- KW3Te3(32-50) slab (space group P6_3/m, #176): r2SCAN+rVV10 work function φ 3.49 eV